Computed values

| Crystal | Space group | Method | Energy of formation [eV per atom] |
|---|---|---|---|
| Ag2HgGeTeSe3 | Cm | r²SCAN+rVV10 | -0.18 |
| Sr3WO6 | I4_1/a | r²SCAN+U | -2.98 |
| PbLa2Ti4O12 | Amm2 | HSE | -3.13 |
| Ni3B7O13I | R3c | r²SCAN+U | -2.25 |